Simulation summary

FeSbOF6 (space group Ima2) / r2SCAN+U / atomic volume: 16 Å^3/atom
Rb2MnS2 (space group Ibam) / r²SCAN / mass density: 3.27 g/cc / decomposition energy ΔE_d (compound minus competing phases): -41 meV per atom / E_coh per atom: 3.46 eV atom⁻¹
KMn2AsTe (space group I4mm) / r²SCAN / formation enthalpy: -0.8 eV atom⁻¹
Sr2SnMoO6 (space group P21/c) / r2SCAN+U / formation enthalpy: -2.6 eV atom⁻¹
Na2CdSiS4 (space group I-4) / HSEsol / theoretical direct gap E_g^dir: 4.05 eV / mass density: 2.76 g/cc / decomposition energy ΔE_d (compound minus competing phases): 18 meV per atom
Tm2YbCO2 (space group P-3m1) / r²SCAN (remark: 4f moments left out; the magnetic order is undecided) / magnetic moment per atom: 0.0 μ_B/atom
V2SeS (space group P-6m2) / r2SCAN+rVV10 / formation enthalpy: -1.2 eV atom⁻¹
CuCrF5 (space group P-1) / r2SCAN+U / atomic volume: 12 Å^3/atom
Li2CrMoO4 (space group R-3m) / r2SCAN+U / mass density: 4.98 g/cc / decomposition energy ΔE_d (compound minus competing phases): 19 meV per atom
V4MnB2P (space group I4/mcm) / r²SCAN / largest local moment: 1.88 μB / saturation magnetic polarisation J_s: 0.00 T / magnitude of the spin polarisation P at the Fermi energy: 0.0 % / energy of the lowest non-ferromagnetic order relative to the ferromagnetic state: -46.4 meV per magnetic atom
SrCaGa4H4 (space group P-3m1) / r²SCAN / formation enthalpy: -0.5 eV atom⁻¹
Ag2MnSnSe4 (space group I-42m) / PBE / atomic volume: 28 Å^3/atom